Formula  Symmetry  Method  ΔE_f [eV atom⁻¹]
NbYN2  #194  r²SCAN  -1.65
Ce3Bi2S  Immm  r²SCAN  -1.50
V5Tl3O14  #157  r²SCAN  -2.24
Nd3Ni2Ga3  Cmcm  r²SCAN  -0.58